At the DFT-r2SCAN level, TaNb4Sb4 in #87 shows a magnetic moment per atom of 0.00 μB per atom.